Formula  Symmetry  System  Method  Remark  Result  lab value
AgCdInS3  Cm, monoclinic  p-type transport  HSE06 + SOC  -  S (900 K, doping 1e+18 cm⁻³) 678 μV K⁻¹; S (900 K, doping 1e+19 cm⁻³) 483 μV K⁻¹; S (900 K, doping 1e+20 cm⁻³) 285 μV K⁻¹; S (900 K, doping 1e+21 cm⁻³) 101 μV K⁻¹  -
Al5W  P6322, hexagonal  -  r2SCAN + SOC  The undoped crystal's own electrons and holes change the coefficient by 10 μV/K or more up to 10²¹ per cm³ at 300 K, up to 10²¹ at 600 K and up to 10²¹ at 900 K, and the second set's often at heavier doping and lower temperature too. Those values, of which some even have their sign reversed, hang on the overlap, and on giving electrons and holes the same relaxation time. HSE06 gives these bands no gap  thermopower of the undoped material at 300 K assuming DOS-proportional scattering 7 μV K⁻¹; thermopower of the undoped material at 600 K assuming DOS-proportional scattering 12 μV K⁻¹; thermopower of the undoped material at 900 K assuming DOS-proportional scattering 16 μV K⁻¹  -
ordered inverse spinel dizinc stannate  P4122, tetragonal  -  r2SCAN meta-GGA  -  rms displacement of Zn along c at 298 K 0.078 angstrom; square root of the mean-square displacement (MSD) of Zn along an axis normal to c at 298 K 0.078 angstrom; rms displacement of Sn along c at 298 K 0.062 angstrom; square root of the mean-square displacement (MSD) of Sn along an axis normal to c at 298 K 0.062 angstrom; rms displacement of O along c at 298 K 0.075 angstrom; square root of the mean-square displacement (MSD) of O along an axis normal to c at 298 K 0.075 angstrom  -
Ba2Bi3  Immm, orthorhombic  -  PBEsol + SOC  -  ρa(300 K) 140 μΩ·cm; ρ (I ∥ b) at 300 K 36 μΩ·cm; c-axis resistivity at 300 K 620 μΩ·cm  -
CsH3Li2O3  P21/m, monoclinic  -  r2SCAN meta-GGA  -  upper limit of the phonon spectrum 3823 cm⁻¹; highest LO phonon frequency at Γ 3823 cm⁻¹; mean phonon frequency 748 cm⁻¹; Debye temperature from the mean phonon frequency 1436 K; widest phononic band gap 2811 cm⁻¹; zero-point energy 139.2 meV atom⁻¹  -
rock-salt HfN  Fm-3m  at 600 K  r2SCAN meta-GGA  metallic, and in good metals electrons carry most of the heat; by r2SCAN, their part is 47 W/(m K) at 300 K; the lattice part leaves out scattering by electrons, so may be too high  lattice heat conductivity 41 W m⁻¹ K⁻¹; lattice thermal conductivity without isotope scattering 43 W m⁻¹ K⁻¹; κL at 100 nm grain size 18 W m⁻¹ K⁻¹; phononic thermal diffusivity 12 mm²/s; volumetric specific heat at constant volume 3.36 MJ/(m³ K); heat-capacity-weighted anharmonic linewidth (% of frequency) 0.63  -
In3AsTeSe2  Cm  -  r2SCAN and r2SCAN+rVV10  -  refractive index with the optical electric field at polar angle 26° from the z-axis and azimuthal angle 180° from the x-axis 2.862; refractive index with the optical electric field at polar angle 64° from the z-axis and azimuthal angle 0° from the x-axis 2.890; refractive index for light polarized along the b axis 2.942  -
brannerite-type manganese(II) metavanadate  -  -  r2SCAN+U  -  mass-specific isochoric heat capacity at 298 K 0.651 J g⁻¹ K⁻¹  -
HoLiO8W2  P2/c, monoclinic  at 300 kelvin  r2SCAN meta-GGA  -  lattice heat conductivity 1.5 W m⁻¹ K⁻¹; lattice thermal conductivity without isotope scattering 1.5 W m⁻¹ K⁻¹; κL at 100 nm grain size 1.4 W m⁻¹ K⁻¹; phononic thermal diffusivity 0.58 mm²/s; volumetric specific heat at constant volume 2.56 MJ/(m³ K); heat-capacity-weighted anharmonic linewidth (% of frequency) 5.3  -
Sr2GeO4 (strontium orthogermanate)  P21/c, monoclinic  negative charge carriers (e⁻)  r2SCAN + SOC  -  S (300 K, doping 1e+18 cm⁻³) -378 μV K⁻¹; S (300 K, doping 1e+19 cm⁻³) -190 μV K⁻¹; S (300 K, doping 1e+20 cm⁻³) -57 μV K⁻¹  -
trigonal Cr2K3NaO8  -  -  r2SCAN meta-GGA  -  electronic part of the relative permittivity (εel) 2.71; ionic permittivity 5.85; RI 1.65; n_max − n_min 0.014; R (below Eg) 0.060; high-frequency polarizability α∞ 19.0 Å³ per formula unit  refractive index 1.7361 (hexagonal, at 589 nm, along c)
zinc-blende mercuric selenide  F-43m, cubic  -  HSE06 + SOC  -  σ/τ (undoped, 300 K) 0.65 ×10¹⁸ per Ω m s; σ/τ (undoped, 600 K) 1.7 ×10¹⁸ per Ω m s; σ/τ (undoped, 900 K) 3.0 ×10¹⁸ per Ω m s  -
BGeLiO4  I-4, tetragonal  -  r2SCAN meta-GGA  -  largest longitudinal piezoelectric stress constant 0.47 C/m2; maximum longitudinal piezoelectric strain constant 3.2 pC/N; largest shear piezoelectric strain coefficient 9.4 pC/N; hydrostatic d coefficient magnitude 0.0 pC/N; effective g33 along the optimum direction 54.8 mV m/N; maximum thickness-mode electromechanical coupling coefficient k_t² 1.9 %  -
Ag3Ga3Se8Si  P-4, tetragonal  p-type transport  HSE06 + SOC  -  S (600 K, doping 1e+18 cm⁻³) 680 μV K⁻¹; S (600 K, doping 1e+19 cm⁻³) 482 μV K⁻¹; S (600 K, doping 1e+20 cm⁻³) 286 μV K⁻¹; S (600 K, doping 1e+21 cm⁻³) 102 μV K⁻¹  -
Fe15Ni  Pm-3m  -  r2SCAN meta-GGA  without LO-TO splitting  highest phonon wavenumber at q = 0 (without LO–TO splitting) 312 cm⁻¹  -
NaSe2Y  R-3m, rhombohedral  -  r2SCAN+rVV10  -  nearest-neighbour bond length d(Y–Se) 2.86 angstrom; nearest-neighbour bond length d(Na–Se) 3.00 angstrom  -
Ba6PtS5  C2/m, monoclinic  p-type transport  r2SCAN + SOC  The holes are so heavy that they may hop rather than move in bands, which the calculation assumes  S (300 K, doping 1e+18 cm⁻³) 743 μV K⁻¹; S (300 K, doping 1e+19 cm⁻³) 545 μV K⁻¹; S (300 K, doping 1e+20 cm⁻³) 347 μV K⁻¹; S (300 K, doping 1e+21 cm⁻³) 151 μV K⁻¹  -
AgNa2Sb  Cmcm, orthorhombic  -  r2SCAN and r2SCAN+rVV10  -  electronic part of the relative permittivity (εel) 10.4; ionic permittivity 5.46; RI 3.22; n_max − n_min 0.893; R (below Eg) 0.277; high-frequency polarizability α∞ 18.6 Å³ per formula unit  -
O25Ta9V  I-4, tetragonal  -  r2SCAN meta-GGA  -  powder SHG coefficient 1.06 pm/V; largest second-harmonic generation d coefficient for all-parallel polarisations 1.45 pm/V; Miller's ratio 0.020 pm/V  -
As3Ca5F  I4/mcm, tetragonal  -  r2SCAN meta-GGA  -  Frohlich constant for electrons 1.78; polaronic binding energy of a conduction electron 46 meV; effective mass of the electron polaron 0.98 m_e; hole Fröhlich parameter αh 1.43; E_bind of the hole polaron 37 meV; polaron mass for holes 0.62 m_e  -
K3MnO4 (potassium manganate(V))  I-42m, tetragonal  -  r2SCAN+U and HSE06  -  frequency of the strongest IR mode 753 cm⁻¹; band strength A of the most intense IR absorption 1611 km/mol; ΣI_IR 3289 km/mol; highest polar LO phonon frequency 825 cm⁻¹  -
hexagonal titanium diboride  -  -  r2SCAN meta-GGA  -  upper limit of the phonon spectrum 916 cm⁻¹; mean phonon frequency 556 cm⁻¹; Debye temperature from the mean phonon frequency 1067 K; widest phononic band gap 61 cm⁻¹; zero-point energy 103.4 meV atom⁻¹; mass-specific isochoric heat capacity at 298 K 0.622 J g⁻¹ K⁻¹  Debye temperature 807 K (calorimetric, low temperature, acoustic modes only convention, low-temperature heat capacity)
LiMnO4 (lithium permanganate)  Cmcm, orthorhombic  at 300 kelvin  r2SCAN meta-GGA  -  median heat-carrier MFP 6.3 nm; median group velocity of heat-carrying phonons 2.4 km s⁻¹; median lifetime of the phonons responsible for heat conduction 2.7 ps  -
BaGa2O3S  Imm2, orthorhombic  negative charge carriers (e⁻)  r2SCAN + SOC  -  S (600 K, doping 1e+18 cm⁻³) -454 μV K⁻¹; S (600 K, doping 1e+19 cm⁻³) -260 μV K⁻¹; S (600 K, doping 1e+20 cm⁻³) -98 μV K⁻¹  -